Computed values

According to HISS, an As dangling bond (backed by two Ga and one Al) with O in place of the As near the interface of Al2O3 on As-terminated GaAs(001) (within GaAs at 1.0 Å from interface 2, formed by Al2O3 and the lower GaAs(001) surface terminated by arsenic) (remark: one site in one model; not checked against measurements) has a passivation reaction energy (negative if exothermic) exchanging atoms with O2 molecules and grey As (Fermi level at mid-gap of GaAs) of -1.66 eV.